Computed values

| crystal | system | functional | remark | atoms-in-molecules (AIM) charge of the reacting W atom at the transition state [e] | atoms-in-molecules (AIM) charge of the reacting Mo atom at the transition state [e] | atoms-in-molecules (AIM) charge of the reacting C atom at the transition state [e] |
|---|---|---|---|---|---|---|
| W (110), bare | reaction Mo(cht)(CO)3 → Mo(cht)(CO)2* + CO* (Mo(cht)(CO)3 = tricarbonyl(cycloheptatriene)molybdenum) at a full inhibitor layer of acetic acid (bound by AcOH → C2H3O2* + ½ H2; 7.4 per nm²), less one molecule per cell,, A = 1.48 nm² per cell | r2SCAN+rVV10 | an unconfirmed saddle | 0.16 | 1.28 | 1.06 |